Electrons as charge carriers in La₃ONSe₂ (C2/m) was studied in r2SCAN with spin–orbit coupling, where its peak relaxation-time-normalized power factor at 300 K with S at least 100 μV K⁻¹ in absolute value equals 6.9 ×10¹⁰ W/(m K² s).

Within DFT (r2SCAN), SrRhGe₃ (I4mm) is found to have a room-temperature resistivity of 28.0 μΩ cm.